## hydrogenated amorphous silicon carbonitride (a-SiCN:H, 21 at.% H, Si₄₆N₃₂C₂₆H₂₈ cell), reaction Si-H + HBr → Si-Br + H2 of one molecule with one Si-H bond, at one 1.49 Å bond picked as typical, with the attacked Si bonded to 1 H, 1 N and 2 C, and the leaving H to 1 Si
r2SCAN+rVV10 results
remark: the glass is a bond-switching model; this glass's gap and easiest reactions may be those of defects
ΔE_ZPE (free gas + empty glass → pre-reactive complex): 0.08 eV
zero-point energy correction to the transition-state energy relative to the free gas and the empty glass: 0.00 eV
zero-point energy correction to the energy of reaction (from the gas-phase molecule and the empty glass, with the by-product released as free gas): -0.09 eV

## hydrogenated amorphous carbon (a-C:H) with 36% H (modelled as C96H54), reaction C=C + NH3 → C(NH2)-CH of one molecule with one C=C bond, at one 1.32 Å bond picked as typical, with the attacked C bonded to 3 C, and the double bond's other C to 3 C at angles of 116° and 126° to the bond
r2SCAN+rVV10 results
remark: the glass is a bond-switching model
ΔE_ZPE (free gas + empty glass → pre-reactive complex): 0.06 eV
zero-point energy correction to the transition-state energy relative to the free gas and the empty glass: -0.02 eV
ZPE correction to ΔE_rxn (relative to the separated gas molecule and glass): 0.20 eV

## amorphous WO3, reaction W-O + HF → W-F + H-O of one molecule with one W-O bond, at one 1.93 Å bond picked as typical, with the attacked W bonded to 6 O, and the leaving O to 2 W at an angle of 109° to the bond
r2SCAN+rVV10 results
remark: a learned potential made the glass; its cells are open ones, with large voids
ΔE_ZPE (free gas + empty glass → pre-reactive complex): 0.06 eV

## borophosphosilicate glass (Si₂₈B₆P₄O₇₅, B:P:Si = 3:2:14), reaction Si-O + H2S → Si-SH + H-O of one molecule with one Si-O bond, at one 1.62 Å bond picked as typical, with the attacked Si bonded to 4 O, and the leaving O to 2 Si at an angle of 143° to the bond
r2SCAN+rVV10 results
remark: the glass is a bond-switching model
ΔE_ZPE (free gas + empty glass → pre-reactive complex): 0.09 eV
ZPE correction to ΔE_rxn (relative to the separated gas molecule and glass): 0.15 eV